formula	space group	theory	remark	result
CsTbCdSe₃	Cmcm, orthorhombic	r2SCAN+rVV10	4f levels left out	theoretical slope of the minimum direct gap vs. ln(V/V_0) -1.01 eV; bulk modulus B 25.8 GPa
AlTi2O5	Cmcm	r2SCAN+U	-	theoretical slope of the minimum direct gap vs. ln(V/V_0) -3.59 eV; d ln M/d ln V 0.40; bulk modulus B 198 GPa
Ba2SiSe2S2	P21/m	r2SCAN+rVV10	-	theoretical slope of the minimum direct gap vs. ln(V/V_0) -1.12 eV; bulk modulus B 34.3 GPa
layered perovskite Na₂La₂Ti₃O₁₀	-	r2SCAN	-	theoretical slope of the minimum direct gap vs. ln(V/V_0) 0.52 eV; bulk modulus B 133 GPa